{"compound": "Cd2As2PI", "space_group": "C2/c, No. 15", "method": "r²SCAN+rVV10", "average volume per atom [Å³/atom]": 26}
{"compound": "Cu2Ga3", "space_group": "C2/c, No. 15", "method": "DFT-r2SCAN", "NN Cu–Ga separation [Å]": 2.45}
{"compound": "Zr3Ti", "space_group": "P6_3/mmc, No. 194", "method": "DFT-r2SCAN", "remark": "metallic, and in good metals electrons carry most of the heat", "bulk-to-shear modulus ratio": 2.31, "longitudinal acoustic velocity [km/s]": 5.05, "shear wave velocity [km/s]": 2.65, "Debye sound velocity v_D [km/s]": 2.96, "T_Debye [K]": 315, "glass limit of κ_lat [W/(m·K)]": 0.73}
{"compound": "Ca2In9Sn", "space_group": "P4/mmm", "method": "DFT-r2SCAN", "ΔH_f [eV atom⁻¹]": -0.2}
{"compound": "C17H18N2O", "space_group": "P-1, No. 2", "method": "r²SCAN+rVV10", "Bader volume averaged over C sites [Å3]": 10.5, "Bader volume averaged over H sites [Å3]": 6.2, "Bader volume averaged over O sites [Å3]": 17.6, "Bader volume averaged over N sites [Å3]": 10.6}
{"compound": "Cs3NpO4(OH)2·3H2O", "space_group": "C2/c", "method": "r²SCAN shifted to the HSE06 gap with spin–orbit coupling", "photon energy at which the direct absorption coefficient reaches 1 μm⁻¹ [eV]": 3.86, "calculated excess of the optical onset over the energy gap [eV]": 0.40, "photon energy at which the direct absorption coefficient reaches 10 μm⁻¹ [eV]": 4.79, "direct optical absorption coefficient α at λ = 589 nm [per μm]": 0.00, "ideal solar cell efficiency η (thickness L = 0.5 μm, direct absorption) [%]": 0.2}
{"compound": "Fe6GaAl", "space_group": "P4/mmm, No. 123", "method": "DFT-r2SCAN", "ε_1 at 633 nm": -15, "imaginary dielectric function ε_2(633 nm)": 28}
{"compound": "Ti2Pd2Cu2GaAl", "space_group": "P-4m2, No. 115", "method": "DFT-r2SCAN", "ε_2^inter(0.5 eV)": 4.6, "ε_2^inter(0.75 eV)": 34, "ε_2^inter(1 eV)": 44, "ε_2^inter(1.25 eV)": 35, "ε_2^inter(1.5 eV)": 22, "ε_2^inter(2 eV)": 14}
{"compound": "Y5As4S", "space_group": "Immm", "method": "DFT-r2SCAN", "second-order elastic constant C44 [GPa]": 45.6, "second-order elastic constant C55 [GPa]": 83.3, "second-order elastic constant C66 [GPa]": 46.4}
{"compound": "La2Ni2I", "space_group": "P-6m2", "method": "r²SCAN+rVV10", "ε_2^inter(3 eV)": 11, "ε_2^inter(5 eV)": 6.3}
{"compound": "CrAu12Zn3", "space_group": "P4/mmm, No. 123", "method": "DFT-r2SCAN", "electron occupation of the 3d subshell per chromium atom": 5.0, "mean energy of the filled chromium 3d states measured from the Fermi level [eV]": -1.46, "electron occupation of the 5d subshell per gold atom": 9.8, "mean energy of the filled gold 5d states measured from the Fermi level [eV]": -4.75, "electron occupation of the 3d subshell per zinc atom": 10, "mean energy of the filled zinc 3d states measured from the Fermi level [eV]": -7.85}
{"compound": "MgSnF6", "space_group": "P312", "method": "DFT-r2SCAN", "ΔH_f [eV atom⁻¹]": -3.2}
{"compound": "CoNiCuGa", "space_group": "F-43m", "method": "DFT-r2SCAN", "Bader volume averaged over Co sites [Å3]": 11.4, "Bader volume averaged over Ni sites [Å3]": 11.9, "Bader volume averaged over Cu sites [Å3]": 11.1, "Bader volume averaged over Ga sites [Å3]": 11.8}
{"compound": "UPdIn", "space_group": "P-62m, No. 189", "method": "DFT-r2SCAN", "second-order elastic constant C11 [GPa]": 124, "second-order elastic constant C12 [GPa]": 54.2, "second-order elastic constant C13 [GPa]": 90.4, "second-order elastic constant C33 [GPa]": 131, "second-order elastic constant C44 [GPa]": 51.9}
{"compound": "YBi3Te6", "space_group": "P2_1/m, No. 11", "method": "r²SCAN+rVV10", "energy separation ΔE to the next valence band [eV]": 0.25}
{"compound": "Rb2GaCrF6", "space_group": "Fm-3m", "method": "DFT-HSE06", "calculated bandgap [eV]": 4.5}